Simulation summary

| compound | space group | case | method | remark | conduction-band effective mass [mₑ] |
|---|---|---|---|---|---|
| SrYAuSe3 | P21/m | - | DFT (LDA) | - | 0.19 |
| LaCrCl6 | Fm-3m | - | r2SCAN+rVV10 | doubtful | 0.77 |
| SbAs3Se6 | Pmc21 | - | r2SCAN+D3(BJ) | - | 0.32 |
| KLaHfZrO6 | Cm | - | r2SCAN-L | - | 0.60 |
| Cs2RbKCd4P4 | C2/m | - | MS-PBEl | - | 0.07 |
| ZrNbO4F | C2/m | - | DFT-PBEsol | doubtful | 1.13 |
| In2AlGaSe3Te | Pm | - | rev-vdW-DF2 | - | 0.10 |
| MoSSe | R3m | two-dimensional crystal, 2-layer-thick film | MS1 | - | 0.47 |